Simulation summary

Q: What does CCSD(T)//ωB97X-D3(BJ) give for Co(allyl)(CO)₂ + e⁻ → Co(CO)₂⁻ + C3H5• (gas phase) (remark: not checked against measurements; some of this molecule's thresholds have a large triples correction; a ground state's spin is unsure)?
A: The minimum energy thermochemically required for the reaction at 0 K is 2.46 eV.